First-principles data

Q: What does r²SCAN+rVV10 give for Ba3BiO (Pm-3m, #221)?
A: The theoretical density is 6.68 g/cc.

Task: estimate the r2SCAN result for Mg3MoO6 (R-3, #148).
Answer: r2SCAN electronic dielectric constant 4.29

Q: What does PBEsol give for Sc12Ni5Al (Immm, #71)?
A: The bulk resistivity at room temperature is 173.3 μΩ·cm.

Q: What does r2SCAN give for the (013) surface plane of TaNb12In3 (Pmmm, #47)?
A: The specific surface energy is 2.26 J m-2.

Task: estimate the r²SCAN+rVV10 result for CdIn4Sb4S (I-4, #82).
Answer: theoretical density 5.55 g/cc, formation energy ΔEcp relative to the most competing phases 73 meV/atom and cohesive energy Ec 2.86 eV per atom

Task: estimate the r²SCAN+rVV10 result for epsilon-indium monoselenide.
Answer: exfoliation energy (E_exf) 15.4 meV/Å²

Task: estimate the LDA result for LiMgVO4 (Cmcm) (window: 700 1400).
Answer: position of the strongest Raman peak between 700 and 1400 cm⁻¹ 900 cm^-1, differential Raman cross-section per unit volume of the most intense peak between 700 and 1400 cm⁻¹ 232.4 10⁻⁹ per cm and steradian, combined scattering efficiency of all Raman peaks from 700 to 1400 cm⁻¹ (longitudinal optical phonons omitted) 350.6 10⁻⁹ per cm and steradian, integrated intensity of the strongest Raman peak between 700 and 1400 cm⁻¹ relative to the whole spectrum 34 % and highest zone-centre vibrational wavenumber excluding the longitudinal-optical (LO) shift 922 cm^-1

Q: What does r2SCAN give for the (130) surface of Ni3RuSi2 (Pmc21) (no spin)?
A: The specific surface energy is 2.32 J m-2.

Task: estimate the harmonic phonons (r²SCAN+U, with PBEsol+U's Born charges) result for Mn3Cr2Si3O12 (Ia-3d, #230).
Answer: RMS displacement of O along one axis at 298 K (r2SCAN+U) 0.075 Å and r2SCAN+U mean vibrational frequency of the oxygen sublattice 497 cm^-1

Task: estimate the anisotropic Eliashberg theory in r²SCAN result for Ti4CN3 (Pm-3m, #221).
Answer: Tc (anisotropic Eliashberg, r2SCAN) 6.2 K

Task: estimate the r²SCAN+U result for Li2VF4 (Imma, #74).
Answer: formation enthalpy -3.08 eV per atom

Task: estimate the r²SCAN+DMFT at 600 K with a fixed double counting result for Fe4Co3 (R-3m, #166).
Answer: relative change in resistivity for a tenfold reduction in the assumed scattering rate 13 %, thermoelectric power factor S²σ of the paramagnetic phase at 600 K from DMFT 0.0 μW/(cm K²) and electronic thermal conductivity κe in the paramagnetic state at 600 K from DMFT 23.4 W/m·K